transition-state theory on PBE0-D3(BJ) run on gas-phase reaction Ti(NMe2)4 + NH3 → Ti(NH2)(NMe2)3 + HNMe2 (remark: not checked against measurements; the barrier from the reactants' complex may be much higher) finished: log10 of the rate per molecule in s⁻¹ under 100 Pa of the co-reactant (200 °C) = -3.2, log10 of the rate per molecule in s⁻¹ under 100 Pa of the co-reactant (300 °C) = -2.2, log10 of the rate per molecule in s⁻¹ under 100 Pa of the co-reactant (400 °C) = -1.4
CCSD(T)//ωB97X-D3(BJ) run on the gas-phase dissociative electron attachment e⁻ + TiHCl → TiH + Cl⁻ (remark: not checked against measurements) finished: thermochemical threshold energy at 0 K = 1.48 eV